tin molybdenum sulfide SnMoS₄ [#187] by DFT-PBE (remark: doubtful: the gap is so narrow that the bands may be crossed or inverted) -> theoretical smallest direct gap 1.072 eV